Calculated properties

Calculations on the 99Ru Mössbauer spectrum of La3Ru2Ga9 (space group Immm) with r²SCAN yield a Ru isomer shift δ (vs. Ru metal) of -0.58 mm/s, a Mössbauer quadrupole coupling of ruthenium of -0.17 mm/s, an EFG tensor eigenvalue V_zz for Ru of -2.15 ×10²¹ V/m² and an EFG asymmetry parameter η at the Ru site of 0.09.